First-principles data

PBEsol run on NaGaO2 [Pna21], (010) surface, 7.2 Å film finished: EA = 3.39 eV
r2SCAN+D4 run on AuCuGa2O4 [No. 187], (11-20) facet, film thickness 4.5 Å finished: EA = 4.15 eV
r2SCAN+D3(BJ)-ATM run on CsOsNO3 [No. 62], (010) facet, film thickness 3.6 Å finished: EA = 3.49 eV
r2SCAN run on BeZn2SSe2 [No. 44], (100) facet, film thickness 7.6 Å finished: EA = 3.11 eV
LAK run on CsMgBr3 [No. 194], (10-10) facet, film thickness 6.5 Å finished: EA = 1.03 eV
HLE17 run on CdO, (101) surface slab, film thickness ~10 Å finished: EA = 5.26 eV
optPBE-vdW run on Sc2Zn2O5 [P-3m1], (10-10) surface, 11.0 Å film finished: EA = 3.92 eV
HSE06 run on Al6P5Sb [C2], (100) surface, 17.7 Å film finished: EA = 4.30 eV
PBEsol run on SnGeSeTe [No. 160], (010) facet, film thickness 8.3 Å finished: EA = 4.10 eV
HLE16 run on InSe2 [No. 12], freestanding sheet, 2-layer slab finished: EA = 6.22 eV
r2SCAN+D3(BJ) run on CdHg4S2Se3 [Imm2], (010) surface, 8.5 Å film finished: EA = 4.72 eV
HSE12+SOC run on Fr5HF4 [I4/m], (110) surface, 13.7 Å film finished: EA = 0.60 eV
r2SCAN run on chalcopyrite CdSiSb2, (110) facet, film thickness 9.0 Å finished: EA = 4.45 eV
MS1 run on Pb4Cd2S3Se3 [C2/m], (010) surface, 18.5 Å film finished: EA = 3.71 eV
r2SCAN+rVV10+SOC run on NaRaIrH6 [F-43m], (110) surface, 11.2 Å film finished: EA = 1.21 eV
HSE06 run on BaSr3Sb2O [I4mm], (100) surface, 9.9 Å film finished: EA = 1.97 eV
r2SCAN+D3(BJ) run on Ta2NbO6 [No. 136], (101) facet, film thickness 8.6 Å finished: EA = 4.61 eV
HSEsol+SOC run on TeO2 [Fdd2], (010) surface, 10.6 Å film finished: EA = 2.39 eV
HSE06 run on Li2BrI [I-42d], (110) surface, 8.6 Å film finished: EA = 1.80 eV
v2-sregTM run on Cs2TeCl4Br2 [No. 139], (100) facet, film thickness 3.8 Å finished: EA = 3.34 eV
HSE06 run on Sr2SbSnP [No. 11], (010) facet, film thickness 4.4 Å finished: EA = 3.14 eV
HSE06+D3(BJ) run on ZrSeTe [No. 186], freestanding sheet, 3-layer slab finished: EA = 4.87 eV
HSE06 run on GaAlP2 [No. 166], (11-20) facet, film thickness 9.6 Å finished: EA = 4.09 eV
SCAN+rVV10 run on Ga3Al2P4Sb [No. 160], (11-20) facet, film thickness 7.9 Å finished: EA = 4.17 eV